DFT results

| compound | case | method | remark | CTL (+2/+1) referenced to the VBM of single-layer WS2 [eV] |
|---|---|---|---|---|
| substitutional W on the Hf site near the interface of amorphous HfO2 on monolayer WS2 | site in the amorphous HfO2 film, 5.7 Å off interface 1, CN = 6 (O) | TASK | one site in one model; the same calculation in HSE06 missed its lab check | 1.74 |